First-principles data

vacuum-separated HfO2 (110) slab containing 8 cation layers and constructed from the monoclinic structure (space group P21/c), bare by one-shot HSE06 on r²SCAN+rVV10 orbitals and geometries (remark: not checked against measurements; the k-mesh can miss a band edge) => electron affinity (from the bulk band edge, mean of both faces) 1.17 eV
unsupported (001) nanosheet comprising 6 cationic layers of t-ZrO2 (P42/nmc), indexed on a 3.6 × 3.6 × 5.2 Å cell, with 2 NH3 taken up on each face per 26 Å² cell by r²SCAN+rVV10 (remark: not checked against measurements; it may have no barrier to the lower form; sensitive to the arrangement of H; only metastable; the k-mesh can miss a band edge) => electron affinity (from the bulk band edge, mean of both faces) -0.08 eV
unsupported (112) nanosheet comprising 8 cationic layers of t-Hf0.5Zr0.5O2 (P42/nmc), indexed on a 3.6 × 3.6 × 5.2 Å cell, Hf and Zr in alternate planes, with 1 × (O replaced by NH) on each face per 37 Å² cell by one-shot HSE06 on r²SCAN+rVV10 orbitals and geometries (remark: not checked against measurements; it may have no barrier to the lower form; sensitive to the arrangement of H; only metastable; the k-mesh can miss a band edge) => electron affinity (from the bulk band edge, face with the higher vacuum level) 1.91 eV, electron affinity (from the bulk band edge, face with the lower vacuum level) 1.21 eV